Compound	Space group	Method	Shift in formation energy E_f due to the RPA correction [eV per atom]
Al2H2Sr	P-3m1	derived from r²SCAN and from the RPA on formation and cohesion (on PBE's orbitals)	0.02